Simulation summary

formula  space group  case  measured  method  remark  result
hexagonal hafnium nitride  P63mc, No. 186  -  HfN (fcc, Fm-3m): density 13.84 g/cm³ (theoretical density)  GGA-PBEsol  -  a 3.466 Å; length of lattice vector c 5.588 Å; D_calc 11.00 g cm⁻³; average distance from each atom to its closest neighbor 2.109 Å
tetragonal potassium lanthanum hafnium oxide KLaHf2O6  P4/mmm, No. 123  -  -  r²SCAN  -  a 4.091 Å; length of lattice vector c 8.268 Å; D_calc 7.572 g cm⁻³; average distance from each atom to its closest neighbor 2.210 Å
orthorhombic cesium lithium iron oxide CsLi2FeO3  Pmmn, No. 59  -  -  PBE+U  -  a 5.915 Å; lattice parameter b 5.937 Å; length of lattice vector c 7.560 Å
trigonal CV2  P-3m1, No. 164  -  a = 2.9, c = 4.587 Å (Mo2C type), density 5.75 g/cm³ (Mo2C type, x-ray)  GGA-PBEsol  -  a 2.861 Å; length of lattice vector c 4.481 Å; D_calc 5.954 g cm⁻³; average distance from each atom to its closest neighbor 2.006 Å
hexagonal calcium manganese silicide Ca2MnSi3  P6/mmm, No. 191  -  -  GGA-PBE  -  a 9.388 Å; length of lattice vector c 4.125 Å
rhombohedral erbium manganese boride Er2Mn17B3  R-3m, No. 166  -  -  GGA-PBE  -  a 8.605 Å; length of lattice vector c 12.44 Å
Ruddlesden-Popper Eu2TiO4  -  -  a = 3.883, c = 12.532 Å (K2NiF4 type)  DFT-LDA  -  a 3.824 Å; length of lattice vector c 12.04 Å; D_calc 7.842 g cm⁻³; average distance from each atom to its closest neighbor 2.047 Å
wurtzite cadmium oxide  -  -2% biaxial strain parallel to (11-20)  unstrained CdO (halite, Fm-3m): density 8.27 g/cm³ (calculated from molar volume)  GGA-PBEsol  -  a 3.610 Å; length of lattice vector c 5.574 Å; D_calc 6.624 g cm⁻³; average distance from each atom to its closest neighbor 2.183 Å; shortest bond length from Cd to its first coordination sphere 2.183 Å; first-shell Cd bond distance (max.) 2.219 Å
orthorhombic zirconium titanium silicide ZrTiSi4  Amm2, No. 38  +1.2% biaxial strain parallel to (001)  -  GGA-PBEsol  -  a 3.650 Å; lattice parameter b 3.636 Å; length of lattice vector c 13.88 Å; D_calc 4.532 g cm⁻³; average distance from each atom to its closest neighbor 2.551 Å; shortest bond length from Si to its first coordination sphere 2.418 Å
monoclinic CdZn5S3Se3  Cm, No. 8  +1.5% biaxial strain parallel to (100)  -  DFT-LDA  -  a 19.15 Å; lattice parameter b 3.939 Å; length of lattice vector c 6.857 Å; D_calc 4.995 g cm⁻³; average distance from each atom to its closest neighbor 2.366 Å; shortest bond length from Se to its first coordination sphere 2.391 Å
wurtzite CdTe  P63mc  +1.5% uniaxial strain along [1-100]  unstrained CdTe (wurtzite, P63mc): a = 4.6, c = 7.5 Å, density 5.9 g/cm³ (300 K)  GGA-PBEsol  -  a 4.613 Å; length of lattice vector c 7.470 Å; D_calc 5.856 g cm⁻³; average distance from each atom to its closest neighbor 2.804 Å; shortest bond length from Te to its first coordination sphere 2.804 Å; first-shell Te bond distance (max.) 2.812 Å
tetragonal barium zirconium lead oxide Ba2ZrPbO6  P4/mmm, No. 123  -  -  GGA-PBEsol  -  a 4.233 Å; length of lattice vector c 8.423 Å; D_calc 7.360 g cm⁻³; average distance from each atom to its closest neighbor 2.271 Å; shortest bond length from O to its first coordination sphere 2.057 Å; first-shell O bond distance (max.) 2.154 Å
orthorhombic intermetallic MnCoNi2  Pmmm, No. 47  -0.8% [100] uniaxial strain  -  GGA-PBEsol  -  a 2.442 Å; lattice parameter b 3.521 Å; length of lattice vector c 4.937 Å; D_calc 9.047 g cm⁻³; average distance from each atom to its closest neighbor 2.428 Å; shortest bond length from Ni to its first coordination sphere 2.415 Å
tetragonal WGeSi  I4mm, No. 107  -  -  r²SCAN  -  a 3.268 Å; length of lattice vector c 7.993 Å; D_calc 11.07 g cm⁻³; average distance from each atom to its closest neighbor 2.620 Å; shortest bond length from Ge to its first coordination sphere 2.612 Å; first-shell Ge bond distance (max.) 2.694 Å
hexagonal intermetallic Ag4CuAl5  P-6m2, No. 187  -1.5% [0001] uniaxial strain  -  GGA-PBEsol  -  a 2.915 Å; length of lattice vector c 21.20 Å; D_calc 6.707 g cm⁻³; average distance from each atom to its closest neighbor 2.685 Å; shortest bond length from Cu to its first coordination sphere 2.535 Å; first-shell Cu bond distance (max.) 2.535 Å
orthorhombic TaOTe  Pmn21, No. 31  at a pressure of 7.5 GPa  -  GGA-PBEsol  -  a 3.504 Å; lattice parameter b 5.185 Å; length of lattice vector c 5.518 Å; D_calc 10.75 g cm⁻³; average distance from each atom to its closest neighbor 2.264 Å; shortest bond length from O to its first coordination sphere 2.025 Å
trigonal intermetallic Co7Pd3  P3m1, No. 156  +1% [1-100] uniaxial strain  -  GGA-PBE  -  a 2.640 Å; length of lattice vector c 20.79 Å; D_calc 9.752 g cm⁻³; average distance from each atom to its closest neighbor 2.503 Å; shortest bond length from Co to its first coordination sphere 2.422 Å; first-shell Co bond distance (max.) 2.671 Å
tetragonal potassium strontium arsenide K5Sr2As3  I4/mmm, No. 139  -  -  GGA-PBE  -  a 5.470 Å; length of lattice vector c 24.66 Å; D_calc 2.681 g cm⁻³; average distance from each atom to its closest neighbor 3.397 Å
RuNbP2  P3m1  at 6 GPa  -  GGA-PBE  -  a 3.983 Å; length of lattice vector c 4.991 Å; D_calc 6.197 g cm⁻³; average distance from each atom to its closest neighbor 2.369 Å
orthorhombic intermetallic VW3  Cmmm, No. 65  +1% biaxial strain parallel to (001)  -  GGA-PBEsol  -  a 3.143 Å; lattice parameter b 4.480 Å; length of lattice vector c 8.638 Å; D_calc 16.45 g cm⁻³; average distance from each atom to its closest neighbor 2.646 Å; shortest bond length from W to its first coordination sphere 2.622 Å
cubic strontium zirconate  Pm-3m, No. 221  -  a = 4.154 Å (cubic perovskite), density 5.48 g/cm³ (cubic, theoretical (X-ray) density)  GGA-PBEsol  -  a 4.128 Å; D_calc 5.354 g cm⁻³; average distance from each atom to its closest neighbor 2.235 Å
orthorhombic silica  Ima2, No. 46  -  -  GGA-PBEsol  doubtful  a 9.978 Å; lattice parameter b 8.527 Å; length of lattice vector c 5.104 Å
trigonal titanium tungsten molybdenum sulfide TiW2MoS8  P3m1, No. 156  -  -  PBE+D3(BJ)  -  a 3.183 Å; length of lattice vector c 23.99 Å; D_calc 6.061 g cm⁻³; average distance from each atom to its closest neighbor 2.406 Å; shortest bond length from W to its first coordination sphere 2.412 Å; first-shell W bond distance (max.) 2.413 Å
monoclinic yttrium scandium indium nitride YSc4InN6  Cm, No. 8  +2% biaxial strain parallel to (100)  -  r²SCAN  -  a 14.01 Å; lattice parameter b 3.327 Å; length of lattice vector c 6.643 Å; D_calc 5.157 g cm⁻³; average distance from each atom to its closest neighbor 2.239 Å; shortest bond length from N to its first coordination sphere 2.175 Å
rhombohedral aluminum gallium oxide Al3GaO6  R3, No. 146  -  -  GGA-PBEsol  -  a 4.832 Å; length of lattice vector c 13.12 Å; D_calc 4.631 g cm⁻³; average distance from each atom to its closest neighbor 1.873 Å
orthorhombic barium strontium hafnium oxide BaSrHf2O6  Imm2, No. 44  -  -  r²SCAN  -  a 5.838 Å; lattice parameter b 8.226 Å; length of lattice vector c 5.847 Å; D_calc 8.018 g cm⁻³; average distance from each atom to its closest neighbor 2.191 Å; shortest bond length from Sr to its first coordination sphere 2.623 Å
tetragonal SnPbSeTe  P4/mmm, No. 123  +3% [001] uniaxial strain  -  r²SCAN  -  a 4.456 Å; length of lattice vector c 6.466 Å; D_calc 6.886 g cm⁻³; average distance from each atom to its closest neighbor 3.151 Å; shortest bond length from Te to its first coordination sphere 3.151 Å; first-shell Te bond distance (max.) 3.233 Å
orthorhombic Sn3Ge3Si4  Imm2, No. 44  -1.5% biaxial strain parallel to (001)  -  GGA-PBE  -  a 4.080 Å; lattice parameter b 4.109 Å; length of lattice vector c 30.14 Å; D_calc 4.511 g cm⁻³; average distance from each atom to its closest neighbor 2.495 Å; shortest bond length from Ge to its first coordination sphere 2.449 Å
orthorhombic Ti2SiGe  Pmma, No. 51  -1% biaxial strain parallel to (010)  -  r²SCAN  -  a 6.313 Å; lattice parameter b 3.609 Å; length of lattice vector c 6.104 Å; D_calc 4.690 g cm⁻³; average distance from each atom to its closest neighbor 2.588 Å; shortest bond length from Ge to its first coordination sphere 2.588 Å
orthorhombic intermetallic Cu4PdNiSn2  Pmm2, No. 25  -2% biaxial strain parallel to (001)  -  GGA-PBEsol  -  a 4.228 Å; lattice parameter b 5.287 Å; length of lattice vector c 4.899 Å; D_calc 9.958 g cm⁻³; average distance from each atom to its closest neighbor 2.576 Å; shortest bond length from Pd to its first coordination sphere 2.649 Å
monoclinic tantalum niobium nitride TaNbN  Cm, No. 8  -  -  GGA-PBEsol  -  a 5.261 Å; lattice parameter b 9.114 Å; length of lattice vector c 4.935 Å; D_calc 12.12 g cm⁻³; average distance from each atom to its closest neighbor 2.140 Å; ∠(a, c) of the conventional cell 90.01 °
MoSi2-type Au2Al  -  at a pressure of 4 GPa  -  GGA-PBEsol  -  a 3.297 Å; length of lattice vector c 8.684 Å; D_calc 14.81 g cm⁻³; average distance from each atom to its closest neighbor 2.700 Å; shortest bond length from Al to its first coordination sphere 2.700 Å; first-shell Al bond distance (max.) 3.297 Å